First-principles data

- VCoO3F (Pc): r2SCAN+U computed direct gap E_g^dir 1.94 eV
- LiCoC2O6 (P-31c), spin polarization neglected: r2SCAN meta-GGA computed direct gap E_g^dir 2.11 eV
- SrLaAlO4 (LSAO) (I4mm): r2SCANh computed direct gap E_g^dir 4.58 eV, calculated density 5.98 g cm⁻³, formation energy ΔE_cp relative to the most competing phases -9 meV/atom; vs measured: SrLaAlO4 (tetragonal, I4/mmm): density 5.93 g/cm³
- KClF2 (P4/mmm): HSE06 hybrid DFT computed direct gap E_g^dir 4.29 eV